Simulation summary

formula & symmetry & system & experiment & functional & remark & result \\
\hline
Cd2HgZnSe3S & Pmm2 & -1.2% biaxial strain in the (001) plane & - & Stillinger-Weber (force field) & - & minimum optical phonon frequency ω$_{min}$ at the Γ point (imaginary modes negative) 62.87 1/cm \\
Au2Al & Fm-3m & - & - & EAM (force field) & - & V/N 19 Å³/atom \\
BeMgSn$_{2}$Sb$_{4}$ & #121 & - & - & HSE06 & - & calculated smallest direct gap 0.477 eV \\
Ba$_{2}$SrMn$_{2}$O$_{8}$ & #166 & - & - & optB88-vdW+U & - & magnetic moment per atom 0.3 μB/atom \\
Ge3S2Se4 & P-3m1 & - & - & LDA & - & minimum optical phonon frequency ω$_{min}$ at the Γ point (imaginary modes negative) 21.06 1/cm \\
Al$_{3}$Ga$_{3}$P$_{4}$As$_{2}$ & #156 & - & - & SCAN & doubtful: it includes the strain energy of another functional's geometry & E$_{form}$ -0.6 eV atom⁻¹ \\
MgCdSSe & #25 & at 0.5 GPa & - & PBEsol & without LO-TO splitting & highest phonon wavenumber at q = 0 (without LO–TO splitting) 340 1/cm \\
Zn3S2Se & P3m1 & - & - & PBEsol & - & lattice parameter a 3.854 Å; c-axis lattice parameter 9.450 Å; density ρ 4.633 g/cc; mean NN distance 2.337 Å; minimum first-shell distance around Se 2.402 Å; maximum distance from Se to its first-shell neighbors 2.439 Å \\
ErHBr2 & P63/mmc & - & - & LDA+U & - & magnetic moment per atom 0.8 μB/atom \\
K$_{6}$OPo$_{2}$ & #164 & - & - & DD-r2SCANH & - & calculated smallest direct gap 2.933 eV \\
In$_{3}$AlO$_{6}$ & #187 & uniaxially strained by +0.8% along [11$\bar{2}$0] & - & r2SCAN & - & calculated energy band gap 1.7 eV \\
IrRhAl$_{4}$ & #12 & - & - & r2SCAN & - & D(E) averaged from about 0.2 eV below to about 0.2 eV above E$_{F}$ 0.197 states/eV per atom; intraband plasma frequency ω$_{p}$ (isotropic average) 4.608 eV; product of resistivity and electron mean free path, averaged over directions 18.87 10⁻¹⁶ Ω m² \\
ScAsO$_{4}$ & #65 & - & - & PBEsol & - & isotropic aggregate V$_{S}$ 4.673 km/s; Debye temperature from elastic constants 703.3 K \\
PtBr$_{3}$I & #12 & - & - & HSE06+D3(BJ) & - & effective mass of electrons 0.36 m₀ \\
Ba2Sn3O8 & C2/m & -0.75% biaxial strain in the (001) plane & - & HSE06 & without LO-TO splitting & highest phonon wavenumber at q = 0 (without LO–TO splitting) 631 1/cm \\
N & #194 & at 1 GPa & N2 (β, hcp, P63/mmc) at ambient pressure: density 0.995 g/cm³ (39 K, X-ray diffraction); N2 (β, hexagonal, P63/mmc) at ambient pressure: a = 4.047, c = 6.683 Å & HSE06+D3 & - & lattice parameter a 3.461 Å; density ρ 1.254 g/cc; mean NN distance 1.102 Å \\
In$_{2}$Al$_{4}$P$_{3}$Sb$_{3}$ & #156 & - & - & LDA & doubtful: it includes the strain energy of another functional's geometry & E$_{form}$ -0.2 eV atom⁻¹ \\
Cs$_{3}$KAu$_{4}$ & #221 & - & - & PBEsol & - & E$_{form}$ -0.1 eV atom⁻¹ \\
La$_{6}$Sc$_{2}$SO & #225 & - & - & LAK & doubtful: it includes the strain energy of another functional's geometry & formation energy referenced to the Pm$\bar{3}$m phases of La$_{3}$ScO and La$_{3}$ScS -13.38 meV/atom \\
Pt$_{2}$GeSi & #8 & - & - & PBEsol & - & longitudinal acoustic velocity (polycrystalline average) 3.987 km/s; isotropic aggregate V$_{S}$ 1.362 km/s; Debye temperature from elastic constants 180.6 K \\
PdInSn & #186 & - & - & PBEsol & - & D(E) averaged from about 0.2 eV below to about 0.2 eV above E$_{F}$ 0.365 states/eV per atom; arithmetic mean of the Voigt and Reuss shear moduli 18.56 GPa; E$_{Hill}$ 51.48 GPa; elastic tensor component C$_{11}$ 96.76 GPa; elastic tensor component C$_{12}$ 75.13 GPa; elastic tensor component C$_{13}$ 61.52 GPa \\
Na$_{3}$AsS$_{4}$ & #31 & - & - & PBEsol & - & calculated smallest direct gap 2.188 eV \\
SrSnF$_{6}$ & #148 & - & - & PET-MAD-S 1.6 (machine-learned potential) & - & elastic tensor component C$_{44}$ 18.55 GPa; ν$_{VRH}$ 0.287; longitudinal acoustic velocity (polycrystalline average) 4.074 km/s; isotropic aggregate V$_{S}$ 2.226 km/s; Debye temperature from elastic constants 313.1 K \\
Y4Au3Li & P4/mmm & - & - & r2SCAN & - & lattice parameter a 3.629 Å; c-axis lattice parameter 14.43 Å; density ρ 8.331 g/cc; mean NN distance 3.080 Å; minimum first-shell distance around Li 3.241 Å; maximum distance from Li to its first-shell neighbors 3.629 Å \\
SnSiO$_{4}$ & #17 & - & - & HSE06 & - & calculated smallest direct gap 4.759 eV; harmonic mean of the directional hole effective masses 2.413 m₀ \\
Nb$_{2}$RuMo & #47 & - & - & LAK & - & D(E) averaged from about 0.2 eV below to about 0.2 eV above E$_{F}$ 0.665 states/eV per atom; average Fermi velocity 4.343 10⁵ m/s \\
W2Ni & I4/mcm & - & - & revTPSS & - & calculated energy band gap 0.0 eV \\
HfZr$_{7}$Si$_{4}$ & #38 & - & - & r2SCAN & - & D(E) averaged from about 0.4 eV below to about 0.4 eV above E$_{F}$ 0.484 states/eV per atom; highest zone-center phonon frequency of the computed cell 338.6 1/cm; formation energy referenced to the I4/mcm phases of Hf$_{2}$Si and Zr$_{2}$Si 1.447 meV/atom \\
InAl$_{2}$NAs$_{2}$ & #156 & +3% biaxial strain parallel to (0001) & - & PBEsol+D3(BJ) & - & V/N 20 Å³/atom \\
TaHf$_{2}$AlB$_{8}$ & #191 & - & - & PET-OMAD-S (machine-learned potential) & - & E$_{form}$ -0.7 eV atom⁻¹ \\
Mg$_{3}$Y$_{2}$O$_{6}$ & #160 & - & - & MACE-MPA-0+D3(BJ) (machine-learned potential) & - & arithmetic mean of the Voigt and Reuss shear moduli 43.12 GPa; E$_{Hill}$ 113.0 GPa; elastic tensor component C$_{11}$ 170.4 GPa; elastic tensor component C$_{12}$ 96.20 GPa; elastic tensor component C$_{13}$ 59.48 GPa; elastic tensor component C$_{33}$ 139.1 GPa \\
In2GeTe & I-42d & +1.6% biaxial strain in the (001) plane, other dimensions held & - & r2SCAN & - & mean NN distance 2.727 Å; minimum first-shell distance around In 2.643 Å; maximum distance from In to its first-shell neighbors 2.977 Å \\